{"compound": "NbTcSb", "space_group": "#216", "method": "GGA-PBE", "theoretical density [g cm⁻³]": 8.51, "decomposition energy (negative if stable) [meV per atom]": 208, "cohesion energy [eV per atom]": 5.57, "density of states at the Fermi level [per eV per atom]": 1.24}
{"compound": "Ba3AlSnF5", "space_group": "P63mc", "system": "element: F, temperature: 800, vacancies: 0", "method": "PET-MAD, by classical dynamics", "activation energy of fluorine self-diffusion in the pristine crystal from universal-potential molecular dynamics [eV]": 0.74}
{"compound": "(0001) CsCu4Sb2 surface", "space_group": "#194", "system": "different surface termination", "method": "r²SCAN+rVV10", "surface energy per unit area [J m-2]": 0.69}
{"compound": "Si: the Si(001) surface with 2 P and 4 H added, structure 885ca4", "method": "r²SCAN", "energy relative to the initial configuration [eV]": -0.59}
{"compound": "Y2Ir2Al", "space_group": "#71", "method": "GGA-PBEsol", "net spin moment [Bohr magnetons per atom]": 0.00}
{"compound": "AuScSe2", "space_group": "P63/mmc", "method": "r²SCAN+rVV10", "volume per atom [Å^3/atom]": 25.6}
{"compound": "RaBe2O3", "space_group": "R3", "method": "r²SCAN+rVV10", "theoretical density [g cm⁻³]": 6.31, "decomposition energy (negative if stable) [meV per atom]": 13, "cohesion energy [eV per atom]": 5.87}
{"compound": "Cu2P2Cl", "space_group": "#14", "method": "HSE", "theoretical direct gap Eg^dir [eV]": 2.16}